First-principles data

Ni$_7$Pt in P$\bar{6}$m2, hexagonal, under uniaxial strain of +1.5% in the [11$\bar{2}$0] direction | HSE06 (remark: doubtful: the cell isn't fully relaxed) | magnetization M 0.85 μB per atom
TiCdCs$_2$O$_4$ in I$\bar{4}$, tetragonal | vdW-DF3-opt2 | mean atomic volume 20.0 Å³/atom
Sn$_4$Co$_2$Pd in C2/m, monoclinic, under biaxial strain of +0.8% in the (100) plane | r2SCAN | DOS within ~0.2 eV of E$_F$ 0.602 states/eV per atom | elastic strain energy 1.568 meV atom⁻¹ | direction-averaged in-plane stress σ$_{ip}$ (positive for tension) 1.594 GPa
Pt$_2$SnS$_2$Se$_4$ in P3m1, trigonal, under uniaxial strain of +0.75% in the [0001] direction | HSE06+D3(BJ) | mean atomic volume 20.2 Å³/atom
Ni$_3$Pt$_2$Co$_2$ in R$\bar{3}$m, rhombohedral, under uniaxial strain of -1.2% in the [1$\bar{1}$00] direction | EAM (force field) | mean atomic volume 12.0 Å³/atom
BeMg4Te5 in I-4 | PBEsol (remark: doubtful) | electron effective mass m* 0.16 m₀
NbLaO$_4$ in I4$_1$/amd, tetragonal | r2SCAN | G$_{VRH}$ 36.26 GPa | VRH Young's modulus 98.55 GPa | elastic stiffness coefficient c$_{11}$ 202.0 GPa | elastic stiffness coefficient c$_{12}$ 49.25 GPa | elastic stiffness coefficient c$_{13}$ 76.40 GPa
Nb$_4$TiTaGe$_4$ in P4/m, tetragonal, under biaxial strain of +1.5% in the (110) plane | r2SCAN | lattice constant c 3.617 Å | D$_{calc}$ 8.793 g/cm³ | avg. NN distance r$_{NN}$ 2.606 Å | shortest Ti–neighbor distance in the first coordination shell 2.605 Å | maximum distance from Ti to its first-shell neighbors 2.650 Å | out-of-plane strain ε$_⊥$ for the (110) orientation -1.058 %